Crystal & Symmetry & Functional & Magnetic moment [μB per atom] \\
\hline
RbMoPO5Cl & P4/nmm & LDA & 0.1 \\